DFT results

formula & space group & system & functional & remark & hole effective mass m$_h$* harmonically averaged over directions [mₑ] \\
\hline
orthorhombic tungstyl chloride & Pmc2$_1$, #26 & -2% uniaxial strain parallel to [100] & r2SCAN+rVV10 & doubtful & 1.644 \\